Q: What does PBEsol give for a sheet of As2Se3?
A: The CBM depth below vacuum is 3.83 eV.

Task: estimate the PBE0@PBE result for a (010)-oriented ordered GeS0.5Te0.5 surface (space group Cm) (8.0-Å-thick slab).
Answer: CBM depth below vacuum 3.53 eV